| compound | symmetry | case | theory | remark | result |
|---|---|---|---|---|---|
| the reaction CO2* → CO* + O* on Rh(111) precovered with 9.9 CO per nm² | - | 1.01 nm² cell | harmonic transition-state theory on RPBE//rev-vdW-DF2 | the barrier may be too high, as the path starts above the reactants' lowest state; the reactant is unbound in this method, so this means little | base-10 logarithm of the forward reaction rate constant in s⁻¹ at 200 °C -8.9; base-10 logarithm of the forward reaction rate constant in s⁻¹ at 300 °C -5.4; base-10 logarithm of the forward reaction rate constant in s⁻¹ at 400 °C -3.0 |
| two-atom system of uncharged F and Sr in free space | - | lowest-energy spin-unrestricted solution found | scalar-relativistic r2SCAN | - | ⟨S²⟩ at 0.15 Å 0.75; ⟨S²⟩ at 0.2 Å 0.75; ⟨S²⟩ at 0.25 Å 3.75; ⟨S²⟩ at 0.3 Å 3.75; ⟨S²⟩ at 0.35 Å 0.75; ⟨S²⟩ at 0.4 Å 0.75 |
| Bi single atom on defective free-standing 1H-MoSe2 monolayer with a seven-atom vacancy (1 Mo + its 6 Se neighbours) | - | adsorption minimum, periodically repeated 74-atom sheet | HSE06+rVV10 on r2SCAN+rVV10 geometries | - | highest occupied level relative to vacuum on the atom side -5.59 eV; E_LUMO vs. vacuum level on the side with the atom -5.06 eV |
| RuO4(ads) on Si0.5Ge0.5(100)-(2×1)-Cl, with two Cl per dimer, one on each atom | - | coverage 0.82 per nm², reacted: split into RuO2 (on Ge and Si), O (on Ge and Si) and O (on Si), 2 Ru-O bonds opened | HSE06-D3//r2SCAN+rVV10 | not checked against measurements; one random arrangement of the alloy; other products may be lower | adsorption energy with surface reaction, referenced to the gas-phase molecule (exothermic negative) -6.90 eV |
| a-Si3N4 with 4.3 NH2/nm² and 4.3 NH/nm² | - | N atom (bonded to 2 C and Mo; 3.1 Å above the adsorbate-free surface's top heavy atom; one of 2 alike) of intact adsorbed Mo(NMe2)4, adsorbed at an areal density of 0.86/nm² | HSE06 ΔSCF on r2SCAN+rVV10 geometries | not checked against measurements; one small patch, and a learned potential made the glass; the surface is metastable, as it has a lower form; partly dissociated, with a bond stretched by over 18%; a bond of the surface opens | core-level N 1s binding-energy shift (relative to N bonded to 2 C and Mo in gaseous Mo(NMe2)4) -0.14 eV |
| dissociative electron ionisation of an isolated VBr molecule into V⁺, neutral Br and 2 outgoing electrons | - | - | CCSD(T)//ωB97X-D3(BJ) | not checked against measurements; includes a large, rough spin-orbit shift | minimum energy thermochemically required for the reaction at 0 K 10.41 eV |
| TiSi2(001) (Strukturbericht C54, clean surface) | - | C atom (bonded to 2 H and 2 C) of intact adsorbed EtCOOH, adsorbed at an areal density of 0.64/nm² | PBEsol ΔSCF on r2SCAN+rVV10 geometries | its lab check passed, but had no case like this; the thin slab distorts; the surface is metastable, as it has a lower form; a bond of the surface opens | EB(C 1s) (EF = 0, calibrated to one experimental line) 285.69 eV |
| layered hexagonal Al0.83Sc0.17N doped with 2.08 cat% Gd, held flat | - | fully relaxed, single Al39Sc8GdN48 SQS | LDA | not checked against measurements | cell parameter a 3.360 Å; lattice constant c 4.192 Å |
| amorphous InGaZnO4 | - | Ga atom (bonded to 4 O; 2.42 Å from the defect) at interstitial H (charge -1; as a hydroxyl; nearest metals Ga at 2.4 Å, In at 2.6 Å, Ga at 2.7 Å, Zn at 2.8 Å and In at 3.3 Å) | HSE06 on r2SCAN geometries | such values missed their lab check; a learned potential made the glass; it may ionize in a larger cell; metals trap two of the electrons, and in HSE06 such forms are almost never as stable as charge +1 | ⁷¹Ga quadrupolar coupling constant C_Q -20.5 MHz |
| HBr on p(2×2)-O/Ru(0001), 0.25 ML O in hcp hollows | - | coverage 0.99 per nm², reacted: split into Br (on Ru) and H (on Ru), 1 Br-H bond opened | vdW-DF2 | not checked against measurements; other products may be lower | adsorption energy with surface reaction, referenced to the gas-phase molecule (exothermic negative) -1.23 eV |
| quartz (SiO2) | P3_221, #154 | complex formed by O-site N and Si-site C, charge 0, spin 1/2, about C1 symmetry, nucleus: O with 2 Si at 1.62 Å, 2.71 Å from the atom with the most spin | r2SCAN on HSE06 geometries | in a test radical the isotropic part was over 25% off the all-electron value | Fermi contact hyperfine coupling a_iso of ¹⁷O -2.19 MHz; ¹⁷O anisotropic HFCC A_aniso (A∥ = A_iso + 2A_aniso) -1.20 MHz |
| the Σ83 (119)[1-10] symmetric tilt grain boundary in diamond-cubic C | - | - | r2SCAN | a lower structure may exist | largest cavity radius, center to nearest nucleus 1.98 Å |